diamond cubic silicon (space group Fd-3m, no. 227), Ge_Si–N_Si, charge 0, spin 1/2, about C3v symmetry, nucleus: Si with 4 Si at 2.35 to 2.36 Å, 7.8 Å from the atom with the most spin, mean of 3 alike by HSE06 (remark: sensitive to the k-mesh) → atomic spin population (Voronoi partitioning) 0.003 electrons, s contribution to the site's PAW-sphere spin magnetisation 0.001 electrons, p-projected spin magnetization within the atom's PAW sphere 0.001 electrons